DFT results

## wurtzite ZnO (space group P63mc), Ga on Zn's site next to N on O's site, charge +1, spin 1/2, about Cs symmetry, nucleus: Zn with 3 O at 1.93 to 1.94 Å and 1 N at 2.15 Å, 2.15 Å from the atom with the most spin
DD-PBE0 on HSE06 geometries results
remark: the isotropic part lacks core polarization
isotropic ⁶⁷Zn hyperfine coupling a: -26.7 MHz
axial ⁶⁷Zn hyperfine coupling b (A∥ = a + 2b): 8.98 MHz

## InGaZnO4 (space group P2/m), N on O's site next to a vacancy of In, Ga and Zn ordered in rows, charge +1, spin 1/2, on the In site with 6 O at a mean 2.19 Å and the O site with 1 Ga and 3 In at a mean 2.15 Å, about C1 symmetry, nucleus: Zn with 4 O at 1.93 to 2.16 Å, 3.84 Å from the atom with the most spin
DFT-HSE06 results
remark: the isotropic part lacks core polarization
isotropic ⁶⁷Zn hyperfine coupling a: 1.74 MHz
axial ⁶⁷Zn hyperfine coupling b (A∥ = a + 2b): 0.25 MHz